DFT results

## gas-phase ligand exchange Ir(Me-amd)(CO)2 + SiH3N(CH3)2 → Ir(N(CH3)2)(CO)2 + SiH3N(C(CH3)(NCH3))(CH3), Me-amd: N,N'-dimethylacetamidinate
ωB97X-D3(BJ) results
TS entropy at 298 K and 1 bar relative to separated reactants (singlet pathway, step 2 of 2): -225.4 J/(mol K)
zero-point energy contribution to the transition-state enthalpy relative to the separated reactants (singlet pathway, step 2 of 2): 7.7 kJ mol⁻¹

## ligand redistribution AlH(CH3)2(g) + TiCl4(g) → AlH(CH3)Cl(g) + Ti(CH3)Cl3(g)
ωB97X-D3(BJ) results
singlet-path TS entropy at 298 K and 1 bar with respect to infinitely separated reactants: -162.9 J/(mol K)
ZPVE correction to ΔH‡ (singlet path, separated-reactant reference): 4.4 kJ mol⁻¹

## gas-phase ligand exchange CoCp2 + Al(CH3)3 → Co(CH3)Cp + Al(CH3)2Cp
ωB97X-D3(BJ) results
transition-state entropy at 298 K and 1 bar (relative to the separated reactants, quartet path, step 1 of 2): -167.8 J/(mol K)
zero-point contribution to the transition-state enthalpy (relative to the separated reactants, quartet path, step 1 of 2): 8.6 kJ/mol

## the gas-phase silylation PtCl2(CO)2 + SiHCl3 → Pt(SiCl3)Cl(CO)2 + HCl
ωB97X-D3(BJ) results
TS entropy at 298 K and 1 bar relative to separated reactants (singlet pathway, step 1 of 2): -173.4 J/(mol K)
zero-point energy contribution to the transition-state enthalpy relative to the separated reactants (singlet pathway, step 1 of 2): -0.9 kJ mol⁻¹